Computed values

crystal  space group  functional  result  lab value
Ru2ZrPb  Fm-3m  r2SCAN  crystal density 12.03 g/cc; ΔE vs. competing phases 26 meV per atom; cohesive energy E$_c$ 5.61 eV atom⁻¹  -
calcium copper antimonide CaCuSb  #129  r2SCAN+rVV10  crystal density 5.53 g/cc; ΔE vs. competing phases 51 meV per atom; cohesive energy E$_c$ 3.78 eV atom⁻¹; electronic density of states at the Fermi level N(E$_F$) 0.10 per eV per atom  -
SbTe$_2$  #12  r2SCAN+rVV10  crystal density 5.89 g/cc; ΔE vs. competing phases 42 meV per atom; cohesive energy E$_c$ 2.67 eV atom⁻¹  -
K6Mo2O9  P-3m1  r2SCAN  crystal density 2.71 g/cc; ΔE vs. competing phases 48 meV per atom; cohesive energy E$_c$ 4.55 eV atom⁻¹  -
TeO$_3$  #204  r2SCAN+rVV10  crystal density 6.11 g/cc; ΔE vs. competing phases 49 meV per atom; cohesive energy E$_c$ 3.72 eV atom⁻¹  TeO3 (R-3c): density = 5.07 g/cm³
MgEu$_4$C$_3$P$_2$  #5  r2SCAN  crystal density 5.95 g/cc; ΔE vs. competing phases 104 meV per atom; cohesive energy E$_c$ 4.67 eV atom⁻¹; electronic density of states at the Fermi level N(E$_F$) 0.29 per eV per atom  -
In$_3$Se$_2$S  #58  r2SCAN+rVV10  crystal density 5.83 g/cc; ΔE vs. competing phases 15 meV per atom; cohesive energy E$_c$ 3.39 eV atom⁻¹  -
nickel chromium telluride NiCr$_2$Te$_3$  #167  r2SCAN  crystal density 6.88 g/cc; ΔE vs. competing phases 118 meV per atom; cohesive energy E$_c$ 3.34 eV atom⁻¹; electronic density of states at the Fermi level N(E$_F$) 0.46 per eV per atom  -